Calculations on Zn-site Cd in ilmenite-type O3SiZn (R-3) (1 in every 8 substituted) with r²SCAN yield a calculated widest gap near the Fermi level of 4.406 eV and a calculated gap between filled and empty levels of 4.406 eV.
Calculations on a neutral Ta-on-Co antisite (site 1 of 2) in TaCo6Al (P-6m2) (24-atom cell) with r²SCAN yield a mean outward shift of the defect site's first shell of neighbours of 0.065 Å and a largest shift of a host atom of 0.180 Å.
Calculations on Al-site Hg in AlCrIn2O6 (R3) (1 in every 4 substituted) with vdW-DF2 (remark: doubtful: it includes the strain energy of another functional's geometry) yield a substitution energy of 8.7 eV.
Calculations on the (001) facet of Ba2SnTe3 (C2/c) (thickness t = 13.6 Å) with WC yield an electron affinity of 2.1 eV.
Calculations on CaRhSb2 (P4/nmm) with HSE12 yield a calculated band gap of 0.0 eV.
Calculations on Sb-site Ge in BrF3RbSb (P-1) (1 in every 6 substituted) with HISS yield a calculated widest gap near the Fermi level of 2.277 eV, a calculated gap between filled and empty levels of 2.261 eV and a net spin moment of the cell of 1 μB.
Calculations on CdO8SnZn5 (Immm) with SevenNet-l3i5 (machine-learned potential) yield a formation energy of -1.3 eV/atom.
Calculations on AuCuGe2Sr (I-4m2) with LDA yield a density of states within about 0.4 eV of the Fermi level of 0.333 states/eV per atom.
With PET-OMat-S (machine-learned potential), we obtain for Ba3SrNi2H8 (Amm2) a volume of 17 Å³/atom.
Calculations on Co3Pt4W2 (C2/m) with PET-OMat-S (machine-learned potential) yield a shear modulus (Hill average) of 109.5 GPa, a Young's modulus (Hill average) of 285.5 GPa, a Poisson's ratio (Hill average) of 0.304, a longitudinal speed of sound in a polycrystal of 4.714 km/s, a transverse speed of sound in a polycrystal of 2.503 km/s and an elastic Debye temperature of 345.6 K.
Calculations on As3Fe2Ge8P5 (P1) with r²SCAN+rVV10 yield a median energy of the optical transitions of 3.516 eV.
Calculations on a neutral Ga-site vacancy (site 1 of 4) in Al2Ga4NP5 (P3m1) (36-atom supercell) with r²SCAN (remark: doubtful) yield a net spin moment of the cell of 1.007 μB.